Simulation summary

HSE06 hybrid DFT run on Zn2SiO4 (space group I-42m), (100) surface, 11.8 Å film finished: computed electronic band gap = 4.11 eV; vs experiment: bulk Zn2SiO4 (willemite, R-3): band gap 5.4 eV
r2SCAN meta-GGA run on Sc2N (space group I41/amd), (001) surface, 11.8 Å film finished: computed electronic band gap = 0.00 eV